DFT results

According to Boltzmann equation in PET-OMat, on a structure that the potential relaxed and DFT didn't, with Hg's mass set to 112.4, Hg2Ni3TeO8 in P4332, #212 (temperature: 300, mass of: Hg, mass: 112.4) (remark: without scattering by spins) has a b-axis lattice thermal conductivity κ_lat at 300 K with mass substitution on one element (machine-learned interatomic potential, phonon BTE) of 1.30 W/m-K and a phonon thermal conductivity in the c direction at 300 K from the Boltzmann transport equation using a machine-learned interatomic potential, with one element's mass altered of 1.30 W/m-K.